RPBE//rev-vdW-DF2 predicts that the reaction MoHCp(CO)* → MoH(Cp)* + CO* on Mo(110) (remark: only an estimate, as no saddle converged; further bonds break past the saddle; the top lies below the separated reactants or products) has a reaction barrier measured from the adsorbed reactant of 0.85 eV.
optB88-vdW//rev-vdW-DF2 predicts that the reaction CH3C(CH3)N* → CH3C(CH2)N* + H* on N-terminated ε-TaN(10-11) (remark: the same calculation in rev-vdW-DF2 missed its lab check) has a reaction barrier measured from the adsorbed reactant of 0.74 eV.